Calculated properties

formula; space group; system; method; E_strained − E_unstrained [meV/atom]; average in-plane stress (tensile positive) [GPa]
In3AlN4; Pc; +2% biaxial strain in the (001) plane, other dimensions held; DFT-PBEsol; 11.08; 6.455
ZnCdO₂; Cm; biaxially strained by -3% in the (001) plane; DFT-PBE; 10.30; -3.722
Cu₅Ni₃; Cm; biaxially strained by +0.75% in the (001) plane; MACE-MPA-0 (machine-learned potential); 0.774; 1.403
In₄As₃P; P-43m; +2.4% biaxial (001) strain at constant perpendicular cell length; DFT-PBE; 10.84; 2.411